| compound | symmetry | case | method | result |
|---|---|---|---|---|
| SnWS3Se | P3m1 | - | r2SCAN+D3(BJ) | mean atomic volume 20.7 Å³/atom |
| Li4HgGeO4 | C2/m | at a pressure of 6 GPa | DFT-PBEsol | mean atomic volume 9.9 Å³/atom |
| Hf4AuCuAl6 | C2/m | under biaxial strain of +0.5% in the (001) plane | DFT-PBEsol | DOS near EF (about ±0.4 eV) 0.649 states/eV per atom; strain energy per atom 0.722 meV atom⁻¹; average in-plane stress (σxx + σyy)/2 (tensile > 0) 1.451 GPa |
| HgAu2N | P4/mmm | - | DFT-PBEsol | min. optical phonon freq. at Γ (imag. as negative) -82.38 cm⁻¹ |